First-principles data

At the r²SCAN+rVV10 level, interstitial Pd in AlSb (space group F-43m) shows a Bader charge of the Pd atom (defect charge 0) of -0.89 e.